Within WC, ScIrCoAl (I-4m2, tetragonal) is found to have a density of states within about 0.4 eV of the Fermi level of 0.337 states/eV per atom.